Simulation summary

α-quartz SiO2 (space group P3_221, No. 154), carbon at the oxygen position next to interstitial lithium, net spin 1 μB at charge +2 and 2 μB at charge +1, in a metastable form at charge +2
functional: r2SCAN
remark: one charge is never the lowest (negative U); it has rearranged away from the named sites; the pair isn't bound at some charges; one vibration describes it poorly; from an extrapolated curve; such values missed their lab check
Huang Rhys factor (charge +2, from the geometry of charge +1): 41